DFT results

| Crystal | Space group | Case | Theory | Remark | Computed band gap Eg [eV] |
|---|---|---|---|---|---|
| rhombohedral Au2CuSn3 | R-3c, No. 167 | (11-20)-oriented surface, slab thickness = 7.4 Å | GGA-PBE | - | 0.00 |
| rhombohedral magnesium hafnate | R3c, No. 161 | - | HSE06@PBE | doubtful: the k-points may have missed a band edge, or a crossing of bands | 7.07 |
| Ga4PN3 | P-43m | - | r2SCAN meta-GGA | doubtful: the gap is so narrow that the bands may be crossed or inverted | 0.13 |
| monoclinic Hf3NiSi4 | Pm, No. 6 | - | GGA-PBEsol | - | 0.00 |